Calculated properties

| compound | symmetry | case | method | result |
|---|---|---|---|---|
| Ir3V | Pm-3m | Mg-for-vanadium substitution (Mg_V), 12.5% Mg-doped | DFT (PBEsol) | density of states N(E) averaged over approximately E_F ± 0.4 eV 0.629 states/eV per atom |
| Mo3TaSe7Te | Cm | neutral Mo vacancy (V_Mo) (next to 5 Se and 1 Te), cell size N_atoms = 24 | mBEEF | density of states N(E) averaged over approximately E_F ± 0.4 eV 0.410 states/eV per atom |
| Au4Ag4Sn | I4/mmm | neutral Au vacancy, 27-atom cell | WC | density of states N(E) averaged over approximately E_F ± 0.4 eV 0.281 states/eV per atom |
| iron dinitride | Pnnm | - | BLYP | density of states N(E) averaged over approximately E_F ± 0.4 eV 0.916 states/eV per atom |
| AlCo3Si5 | P-1 | neutral Al vacancy (V_Al), cell size N_atoms = 36 | HSE06 hybrid DFT | density of states N(E) averaged over approximately E_F ± 0.4 eV 0.350 states/eV per atom |
| Bi2AuY | P4/mmm | - | BEEF-vdW | density of states N(E) averaged over approximately E_F ± 0.4 eV 0.484 states/eV per atom |
| Ta4BaO6 | P4/mmm | - | HSEsol | density of states N(E) averaged over approximately E_F ± 0.4 eV 0.144 states/eV per atom |
| RhMoP | Pnma | - | SG4 | density of states N(E) averaged over approximately E_F ± 0.4 eV 0.482 states/eV per atom |
| Sc3Ge2 | R-3 | neutral interstitial Sc (Sc_i), cell size N_atoms = 30 | r2SCAN meta-GGA | density of states N(E) averaged over approximately E_F ± 0.4 eV 0.715 states/eV per atom |
| Ni6Pt3Co5 | P3m1 | Cu-for-Ni substitution (Cu_Ni) (site 6 of 6), 16.7% Cu-doped | HSEsol | density of states N(E) averaged over approximately E_F ± 0.4 eV 0.371 states/eV per atom; near-E_F spin polarization -34.19 %; net spin magnetic moment per cell 15.17 μ_B; max. atomic spin moment m_s 2.206 μ_B |
| MgCu2 | P63/mmc | - | r²SCAN+rVV10 | density of states N(E) averaged over approximately E_F ± 0.4 eV 0.361 states/eV per atom |
| BiAg2O4 | I4_1/a | - | HSE06 hybrid DFT | density of states N(E) averaged over approximately E_F ± 0.4 eV 0.405 states/eV per atom |